Computed values

At the DD-PBE0 on HSE06 geometries level, the Co_Ti defect in rutile TiO2 [P42/mnm, #136] (charge -1, spin 2, about D2h symmetry, nucleus: Ti with 6 O at 1.90 to 1.99 Å, 2.93 Å from the atom with the most spin, mean of 2 alike) (remark: hardly checked against measurements for such a metal; the ground state is unsure) shows an isotropic ⁴⁷Ti hyperfine coupling a of 0.41 MHz and an axial ⁴⁷Ti hyperfine coupling b (A∥ = a + 2b) of -0.15 MHz.
According to r²SCAN on HSE06 geometries, Na on Sr's site next to Na on Sr's site in tetragonal SrTiO3 [I4/mcm] (charge -1, spin 1/2, about C1 symmetry, nucleus: Ti with 6 O at 1.84 to 2.09 Å, 2.07 Å from the atom with the most spin, mean of 2 alike) (remark: this charge is never the stable one; some of the distortion may be the host's own; in a test radical the isotropic part was over 25% off the all-electron value) has an isotropic ⁴⁷Ti hyperfine coupling a of 3.98 MHz and an axial ⁴⁷Ti hyperfine coupling b (A∥ = a + 2b) of -0.20 MHz.
According to r²SCAN on HSE06 geometries, Ti on Hf's site next to interstitial F in monoclinic HfO2 [P21/c] (charge -2, spin 1/2, about C1 symmetry, nucleus: Ti with 7 O at 1.97 to 2.39 Å, part of the defect and with the most spin) (remark: transition-metal guests' couplings missed their lab check; much of the isotropic part may be the PAW potential's error; the orbital term is left out, and may be large; in a test radical the isotropic part was over 25% off the all-electron value) has an isotropic ⁴⁷Ti hyperfine coupling a of 21.6 MHz.